First-principles data

Zn2CaO3 (space group Immm) | PBEsol | Hill shear modulus: 52.87 GPa | Hill-averaged Young's modulus: 140.4 GPa | isotropic Poisson ratio (VRH): 0.328 | longitudinal wave speed cL in a polycrystal: 6.239 km/s | isotropic aggregate VS: 3.155 km/s
TiVRu2 (space group P4/mmm) | r²SCAN | Hill shear modulus: 109.4 GPa | Hill-averaged Young's modulus: 286.6 GPa | ω_max(Γ) of the simulation cell: 313.9 cm⁻¹ | excess enthalpy over a mechanical mixture of Pm-3m VRu and Pm-3m TiRu: 10.11 meV atom⁻¹ | isotropic Poisson ratio (VRH): 0.309 | longitudinal wave speed cL in a polycrystal: 6.642 km/s
VWTaRu (space group F-43m) | PET-OMAD-S (machine-learned potential) | Hill shear modulus: 102.3 GPa | Hill-averaged Young's modulus: 269.5 GPa | single-crystal elastic constant C11: 379.8 GPa | single-crystal elastic constant C12: 178.2 GPa | single-crystal elastic constant C44: 103.3 GPa | isotropic Poisson ratio (VRH): 0.317
ScCaGe2 (space group Amm2) | MACE-MPA-0 (machine-learned potential) | Hill shear modulus: 44.61 GPa | Hill-averaged Young's modulus: 110.5 GPa | isotropic Poisson ratio (VRH): 0.239 | longitudinal wave speed cL in a polycrystal: 5.450 km/s | isotropic aggregate VS: 3.192 km/s | Debye temperature derived from elastic moduli: 377.0 K
KPN2 (space group Fd-3m) | PBEsol | Hill shear modulus: 105.1 GPa | Hill-averaged Young's modulus: 262.8 GPa | single-crystal elastic constant C11: 253.7 GPa | single-crystal elastic constant C12: 136.6 GPa | single-crystal elastic constant C44: 155.4 GPa
ordered InGaTe0.5Se2.5 (space group Cm) | rVV10 | Hill shear modulus: 14.26 GPa | Hill-averaged Young's modulus: 37.40 GPa | ω_max(Γ) of the simulation cell: 251.1 cm⁻¹ | excess enthalpy over a mechanical mixture of Cmc21 InGaSe3 and Cmc21 InGaTe3: 1.366 meV atom⁻¹ | isotropic Poisson ratio (VRH): 0.311
In2CuAg3 (space group Pm) | PET-OMat-S (machine-learned potential) | Hill shear modulus: 20.27 GPa | Hill-averaged Young's modulus: 55.91 GPa | isotropic Poisson ratio (VRH): 0.379 | longitudinal wave speed cL in a polycrystal: 3.362 km/s | isotropic aggregate VS: 1.483 km/s | Debye temperature derived from elastic moduli: 188.3 K
Au2Sc3Mg3 (space group P-62m) | PET-OMat-S (machine-learned potential) | Hill shear modulus: 27.30 GPa | Hill-averaged Young's modulus: 72.06 GPa | single-crystal elastic constant C11: 100.8 GPa | single-crystal elastic constant C12: 56.20 GPa | single-crystal elastic constant C13: 48.91 GPa | single-crystal elastic constant C33: 92.75 GPa
InGeO3 (space group P-31m) | MACE-MPA-0 (machine-learned potential) | Hill shear modulus: 46.10 GPa | Hill-averaged Young's modulus: 119.7 GPa | single-crystal elastic constant C11: 173.8 GPa | single-crystal elastic constant C12: 74.12 GPa | single-crystal elastic constant C13: 59.27 GPa | single-crystal elastic constant C33: 160.3 GPa
PbSn2Si (space group P-6m2) | SevenNet-l3i5 (machine-learned potential) (remark: doubtful: it relaxed to a cell whose proportions differ from the given one's by over 8%) | Hill shear modulus: 9.46 GPa | Hill-averaged Young's modulus: 26.15 GPa | single-crystal elastic constant C11: 47.81 GPa | single-crystal elastic constant C12: 27.58 GPa | single-crystal elastic constant C13: 30.93 GPa | single-crystal elastic constant C33: 62.30 GPa
MoW2Ta3 (space group P4/mmm) | EAM (force field) | Hill shear modulus: 97.45 GPa | Hill-averaged Young's modulus: 256.7 GPa | single-crystal elastic constant C11: 338.0 GPa | single-crystal elastic constant C12: 180.8 GPa | single-crystal elastic constant C13: 181.4 GPa | single-crystal elastic constant C33: 339.2 GPa
RuW2Ta (space group F-43m) | PET-OMat-S (machine-learned potential) | Hill shear modulus: 105.5 GPa | Hill-averaged Young's modulus: 279.2 GPa | single-crystal elastic constant C11: 398.6 GPa | single-crystal elastic constant C12: 194.5 GPa | single-crystal elastic constant C44: 107.9 GPa | isotropic Poisson ratio (VRH): 0.323